1. MgO, B on the O site: DFT-r2SCAN boron Bader net charge at a total defect charge of +5 2.33 e, boron Bader net charge at a total defect charge of +4 1.65 e, boron Bader net charge at a total defect charge of +3 0.85 e, boron Bader net charge at a total defect charge of 0 -1.67 e, boron Bader net charge at a total defect charge of -1 -2.30 e, boron Bader net charge at a total defect charge of -2 -2.90 e
2. 3C-SiC (space group F-43m), H interstitial complexed with a H interstitial, ground-state structure at each charge state q: DFT-HSE06 (remark: the pair may not be bound; not checked against measurements) lowest eigenvalue of the elastic dipole tensor in charge state +2, with the Fermi level at the VBM (positive for lattice expansion) -1.6 eV, middle eigenvalue of the elastic dipole tensor, charge state +2, E_F at the valence band maximum (positive for lattice expansion) 10.0 eV, largest principal value of the elastic dipole tensor in charge state +2 with the Fermi level at the VBM (positive for lattice expansion) 10.8 eV
3. wurtzite AlN (space group P63mc), Bi on Al's site: G0W0 from r2SCAN + r2SCAN relaxation energies (remark: spin-orbit coupling matters here, and is left out; the host's gap may be too narrow; not converged with the cell's size; not checked against measurements) donor level (+/0) above E_v 2.85 eV
4. bare W(110) surface, tetrakis(dimethylamido)hafnium adsorbed on a full inhibitor layer of benzotriazole (bound by benzotriazole → C6H5N3*; 2.0 per nm²), less one molecule per cell,, in-plane cell area 1.48 nm²: rev-vdW-DF2//r2SCAN+rVV10 (remark: not checked against measurements) E_ads of the molecule (negative = bound) -1.83 eV
5. gas-phase dissociative ionization e⁻ + SiH2(nPr) → SiH2⁺ + nPr + 2 e⁻: ωB97M-V//ωB97X-D3(BJ) (remark: not checked against measurements) minimum energy thermochemically required for the reaction at 0 K 11.54 eV
6. SiO2 on Si(001), model 3, Si dangling bond (backed by three Si, a centre of the Pb family) near the interface, 0.9 Å into the Si from interface 1, total charge 0, reaction: Si• + H2 → Si-H + H: r2SCAN+rVV10 + transition-state theory with a kT/h prefactor (remark: one path at one site in one model; the released atom ends up bonded, not free; the same calculation in HSE06 missed its lab check) log10 of the zero-point-energy-corrected forward reaction frequency in Hz (s⁻¹) at 125 °C 0.3, log10 of the zero-point-energy-corrected forward reaction frequency in Hz (s⁻¹) at 400 °C 5.7, log10 of the backward rate constant in s⁻¹, including ZPE correction, at 125 °C 6.8, log10 of the backward rate constant in s⁻¹, including ZPE correction, at 400 °C 9.5
7. gas-phase dissociative electron attachment e⁻ + GeH3Ph → GeH3 + Ph⁻: CCSD(T)//ωB97X-D3(BJ) (remark: not checked against measurements) minimum energy thermochemically required for the reaction at 0 K 2.66 eV
8. gas-phase dissociation Hf(OEt)3 → Hf(OEt)2 + OEt: PBE0-D3(BJ)//ωB97X-D3(BJ) (remark: not checked against measurements; a structure keeps a stray imaginary mode) 0 K bond dissociation energy 4.82 eV
9. InGaZnO4 (amorphous, low density, 5.53 g/cm³), In atom (bonded to 5 O and 1 H; to 5 O without the defect; 2.02 Å from the defect) at interstitial H (charge -1; as H on metal; nearest metals In at 1.9 Å, In at 2.0 Å, Zn at 2.2 Å, Ga at 3.2 Å and Zn at 3.3 Å): LAK on r2SCAN geometries (remark: such values missed their lab check, which had only other elements; a learned potential made the glass; usually not the lowest form at this charge) ¹¹⁵In nuclear quadrupole coupling constant (C_Q) -162 MHz
10. one Mn atom on a free-standing 1H-MoSe2 sheet missing one complete MoSe_6 trigonal prism: RPBE on r2SCAN+rVV10 geometries (remark: the same calculation in r2SCAN+rVV10 missed its lab check; the empty opening is metastable) penetration transition-state energy vs. free atom -4.07 eV, transition-state energy of through-layer migration, adatom on the pristine layer as reference -3.90 eV
11. bare TiN(100), reaction RuCp2 → C10H9Ru* + H* (by C-H scission, with the H going to the surface's N; RuCp2 = bis(cyclopentadienyl)ruthenium) at a full inhibitor layer of ethanol (bound by EtOH → C2H5O* + ½ H2; 6.7 per nm²), less one molecule per cell,, 1.78 nm² cell, gas at 10 Pa: transition-state theory on optB88-vdW//r2SCAN+rVV10 (remark: not checked against measurements; a lower path may exist; its electronic state is in doubt; with estimated vibrations) Arrhenius parameter E_a for the rate constant from the adsorbed state at 250 °C 2.42 eV, log10 of the forward rate constant from the adsorbed state (s⁻¹) at 250 °C -10.6, log10 of the one-way (forward) rate per site in s⁻¹ at 250 °C, with no reverse reaction -15.3
12. bare Ru(0001), reaction HfCl4 → HfCl3* + Cl* at a full inhibitor layer of diethyl sulfide (bound by Et2S → C2H5S* + C2H5*; 2.5 per nm²), less one molecule per cell,, 1.57 nm² cell: optB88-vdW//r2SCAN+rVV10 (remark: not checked against measurements; an unconfirmed saddle) E_TS − E(separated reactants) -2.23 eV, activation energy E_a referenced to the adsorbed state 0.30 eV, change in transition-state energy on inhibition, inhibited minus uninhibited, most favourable site on each surface 0.02 eV
13. zinc-blende ZnSe (space group F-43m), interstitial N: DD-RSH-CAM (remark: a lower state may be missing; this method missed its lab check) donor level (+/0) above E_v 0.97 eV, donor level (+/0) below E_c 2.11 eV, acceptor level (0/-) above E_v 2.35 eV, acceptor level (0/-) below E_c 0.73 eV
14. decomposition of *SiCl2SiCl3 to *SiCl3 and *SiCl2 over ScSi(010) terminated by both Sc and Si (lattice constants c < a < b): optB88-vdW//rev-vdW-DF2 (remark: the same calculation in rev-vdW-DF2 missed its lab check; a bond is so stretched that an adsorbate may be little more than its pieces; only an estimate, as no saddle converged; further bonds break past the saddle) E_a from the adsorbed reactant 0.29 eV
15. adsorbed MoO2Br2 on Mo(110) with preadsorbed O at 8.0 atoms/nm², slab cell with a surface area of 1.12 nm²: rev-vdW-DF2 (remark: this method missed its lab check on clean surfaces; the layer rearranges into a higher form than its reference, and a lower one may exist; it may split as it lands) adsorption energy ΔE_ads (exothermic negative) -3.84 eV, coverage-induced change in adsorption energy from the clean surface (positive if weaker) 1.60 eV
16. Si(100)-(2×1) with Cl-Si-Si-Cl surface dimers (one Cl per dimer atom), reaction Cl* + AsH3 → AsH2* + HCl, at a gas pressure of 10 Pa, in a 1.18 nm² simulation cell: transition-state theory on optB88-vdW//r2SCAN+rVV10 (remark: r2SCAN+rVV10 missed its lab check on sticking probabilities) lg(r_net / s⁻¹) per site, competing pathways excluded, T = 150 °C -11.2, lg(r_net / s⁻¹) per site, competing pathways excluded, T = 250 °C -8.9, lg(r_net / s⁻¹) per site, competing pathways excluded, T = 350 °C -7.3, lg(r_net / s⁻¹) per site, competing pathways excluded, T = 450 °C -6.1
17. polar orthorhombic (Pca21) ZrO2 with Mg on 9.38% of the cation sites and compensating vacancies on 4.69% of the O sites, stress-free, one quasi-random Zr29Mg3O61 cell: r2SCAN+rVV10 (remark: not checked against measurements; a more distorted form of the stress-free polar phase is lower) ε_∞ (mean) 4.83
18. Al5W (space group P6_322): RPBE (remark: not checked against measurements) electron-phonon mass enhancement parameter λ 0.171, transport electron-phonon coupling constant λ_tr along a 0.166, λ_tr,c 0.185, logarithmic mean phonon energy, ω_log 24.0 meV
19. RhSi (space group Pnma), (0 0 1) surface, outer planes as cut: Rh/Si/Si/Rh at depths of 0.0/0.9/1.7/2.6 Å, axes: 5.6 × 3.1 × 6.4 Å: RPBE//rev-vdW-DF2 (remark: not checked against measurements) surface formation energy 2.23 J/m2
20. α-Al2O3 (space group R-3c), Se on O's site, neutral, 1e20 defects/cm³: r2SCAN + T-matrix and Boltzmann transport (remark: this method missed its lab check) mode-averaged phonon scattering rate at 2 THz due solely to defect-induced mass disorder 0.45 ns⁻¹, mode-averaged phonon scattering rate at 3 THz due solely to defect-induced mass disorder 3.2 ns⁻¹, mode-averaged phonon scattering rate at 4 THz due solely to defect-induced mass disorder 18 ns⁻¹, mode-averaged phonon scattering rate at 6 THz due solely to defect-induced mass disorder 140 ns⁻¹, mode-averaged phonon scattering rate at 8 THz due solely to defect-induced mass disorder 71 ns⁻¹, mode-averaged phonon scattering rate at 12 THz due solely to defect-induced mass disorder 30 ns⁻¹
21. gaseous RhF(NH2)⁺, triplet, cation of: amidofluororhodium: B2GP-PLYP-D3(BJ)//ωB97X-D3(BJ) (remark: a ground state's spin is unsure; spin-contaminated) quintet–triplet electronic energy gap (E_Q − E_T) 0.18 eV
22. baddeleyite-type HfO2, hafnium–oxygen divacancy, charge -3, spin 1/2, on the O site with 3 Hf at a mean 2.08 Å, about C1 symmetry, nucleus: O with 4 Hf at 2.15 to 2.23 Å, 2.23 Å from the atom with the most spin: DFT-HSE06 (remark: the sign means little, as η is near 1) eQV_zz/h at the ¹⁷O nucleus -0.64 MHz, asymmetry parameter η 0.95
23. Si–O scission by OH⁻(aq) in the SiF3-OGe(OH)3 cluster representing the oxide of SiGe, associative attack at 1 molar etchant, with 3 more water molecules included explicitly: r2SCAN-D4/SMD//B3LYP-D4 (remark: this method missed its lab check) ΔG(separated reactants → adduct IM3) at 25 °C -42.3 kJ mol⁻¹, ΔG of the product complex vs. separated reactants (25 °C) -80.0 kJ mol⁻¹
24. Σ13 [001](510) symmetric tilt boundary in CsCl-type RuAl: RPBE (remark: not checked against measurements) work of separation 3.47 J/m2